Computed values

ωB97X-D3(BJ) gives gaseous GeMe2(vinyl)⁻ (singlet, anion of: dimethyl(vinyl)germanium) a shortest distance from the central germanium atom to a ligand carbon atom of 2.012 Å, a longest Ge(center)–C(ligand) distance of 2.032 Å, a minimum C-Ge-C angle of 95 deg and a maximum C-Ge-C angle of 98 deg.
PBE0-D3(BJ) predicts that gaseous GeMe3(tBu) has a smallest Ge-C interatomic distance, central atom to ligand of 1.955 Å, a longest center-to-ligand Ge-C distance of 1.983 Å, an IAO atomic charge at the Ge centre of 0.98 e and a QTAIM charge on the central Ge of 1.58 e.
PBE0-D3(BJ) gives gaseous GeMe3(CF3) a smallest Ge-C interatomic distance, central atom to ligand of 1.941 Å, a longest center-to-ligand Ge-C distance of 2.009 Å, an IAO atomic charge at the Ge centre of 0.97 e and a QTAIM charge on the central Ge of 1.61 e.
ωB97X-D3(BJ) predicts that gaseous GeMe3(OH)⁺ (doublet, cation of: hydroxytrimethylgermane) has a shortest distance from the central germanium atom to a ligand carbon atom of 1.913 Å, a longest Ge(center)–C(ligand) distance of 2.297 Å, a r(Ge-O) of 1.738 Å, a minimum C-Ge-C angle of 99 deg, a maximum C-Ge-C angle of 127 deg and a min ∠C-Ge-O of 96 deg.
PBE0-D3(BJ) predicts that gaseous GeMe3(iPr-amd) (iPr-amd: N,N'-diisopropylacetamidinato) has a smallest Ge-C interatomic distance, central atom to ligand of 1.945 Å, a longest center-to-ligand Ge-C distance of 1.962 Å, a smallest Ge-N interatomic distance, central atom to ligand of 1.900 Å, a longest center-to-ligand Ge-N distance of 2.714 Å, an IAO atomic charge at the Ge centre of 1.10 e and a QTAIM charge on the central Ge of 1.76 e.
ωB97X-D3(BJ) gives gaseous GeMe3(OSiH3)⁺ (doublet, cation of: trimethyl(siloxy)germane) a shortest distance from the central germanium atom to a ligand carbon atom of 1.914 Å, a longest Ge(center)–C(ligand) distance of 2.288 Å, a r(Ge-O) of 1.722 Å, a minimum C-Ge-C angle of 100 deg, a maximum C-Ge-C angle of 126 deg and a min ∠C-Ge-O of 95 deg.
ωB97X-D3(BJ) gives gaseous GeMe2(tBu) (name: (tert-butyl)dimethylgermanium) a shortest distance from the central germanium atom to a ligand carbon atom of 1.967 Å, a longest Ge(center)–C(ligand) distance of 1.994 Å, a minimum C-Ge-C angle of 108 deg and a maximum C-Ge-C angle of 110 deg.
ωB97X-D3(BJ) gives gaseous GeMe3(iPr) (name: isopropyltrimethylgermane) a shortest distance from the central germanium atom to a ligand carbon atom of 1.955 Å, a longest Ge(center)–C(ligand) distance of 1.966 Å, a minimum C-Ge-C angle of 109 deg and a maximum C-Ge-C angle of 110 deg.
ωB97X-D3(BJ) gives gaseous GeCpCl3⁺ (doublet, cation of: trichloro(cyclopentadienyl)germane) a shortest distance from the central germanium atom to a ligand carbon atom of 2.020 Å, a longest Ge(center)–C(ligand) distance of 3.689 Å, a center–ligand internuclear distance R(Ge–Cl) of 2.094 Å, a minimum Cl-Ge-Cl angle of 112 deg, a maximum Cl-Ge-Cl angle of 113 deg and a θ<sub>min</sub>(Cl–Ge–Cp) of 83 deg.
ωB97X-D3(BJ) gives gaseous GeMe3(CH2Ph) (name: (benzyl)trimethylgermane) a shortest distance from the central germanium atom to a ligand carbon atom of 1.951 Å, a longest Ge(center)–C(ligand) distance of 1.971 Å, a minimum C-Ge-C angle of 109 deg and a maximum C-Ge-C angle of 110 deg.
PBE0-D3(BJ) gives gaseous GeMe3(OH) a smallest Ge-C interatomic distance, central atom to ligand of 1.935 Å, a longest center-to-ligand Ge-C distance of 1.946 Å, a central-atom-to-ligand Ge-O distance of 1.794 Å, an IAO atomic charge at the Ge centre of 1.23 e and a QTAIM charge on the central Ge of 1.83 e.
ωB97X-D3(BJ) gives gaseous GeCpCl3 (name: trichloro(cyclopentadienyl)germane) a shortest distance from the central germanium atom to a ligand carbon atom of 1.945 Å, a longest Ge(center)–C(ligand) distance of 3.579 Å, a shortest distance from the central germanium atom to a ligand chlorine atom of 2.118 Å, a longest Ge(center)–Cl(ligand) distance of 2.130 Å, a minimum Cl-Ge-Cl angle of 107 deg and a maximum Cl-Ge-Cl angle of 108 deg.
ωB97X-D3(BJ) predicts that gaseous GeMe2(OMe)⁻ (singlet, anion of: methoxodimethylgermanium) has a shortest distance from the central germanium atom to a ligand carbon atom of 2.023 Å, a longest Ge(center)–C(ligand) distance of 2.040 Å, a r(Ge-O) of 1.906 Å, a C-Ge-C bond angle of 95 deg, a min ∠C-Ge-O of 93 deg and a maximum bond angle θ(C-Ge-O) of 96 deg.
ωB97X-D3(BJ) predicts that gaseous GeMe3(CH2tBu) (name: trimethyl(neopentyl)germane) has a shortest distance from the central germanium atom to a ligand carbon atom of 1.957 Å, a longest Ge(center)–C(ligand) distance of 1.967 Å, a minimum C-Ge-C angle of 106 deg and a maximum C-Ge-C angle of 115 deg.
ωB97X-D3(BJ) gives gaseous GeMe3(NH2)⁺ (doublet, cation of: aminotrimethylgermane) a shortest distance from the central germanium atom to a ligand carbon atom of 1.925 Å, a longest Ge(center)–C(ligand) distance of 1.937 Å, a r(Ge-N) of 2.003 Å, a minimum C-Ge-C angle of 116 deg, a maximum C-Ge-C angle of 118 deg and a min ∠C-Ge-N of 99 deg.
ωB97X-D3(BJ) predicts that gaseous GeMe3(iPr)⁺ (doublet, cation of: isopropyltrimethylgermane) has a shortest distance from the central germanium atom to a ligand carbon atom of 1.924 Å, a longest Ge(center)–C(ligand) distance of 2.319 Å, a minimum C-Ge-C angle of 100 deg and a maximum C-Ge-C angle of 117 deg.
ωB97X-D3(BJ) gives gaseous GeMe3(OCH2CF3)⁻ (doublet, anion of: trimethyl(2,2,2-trifluoroethoxy)germane) (remark: the ion is at best metastable) a shortest distance from the central germanium atom to a ligand carbon atom of 1.983 Å, a longest Ge(center)–C(ligand) distance of 2.074 Å, a r(Ge-O) of 2.066 Å, a minimum C-Ge-C angle of 98 deg, a maximum C-Ge-C angle of 105 deg and a min ∠C-Ge-O of 89 deg.
ωB97X-D3(BJ) gives gaseous GeCpMe3⁻ (doublet, in loosely held pieces, anion of: (cyclopentadienyl)trimethylgermane) (remark: the ion is at best metastable) a shortest germanium–carbon distance of 1.965 Å.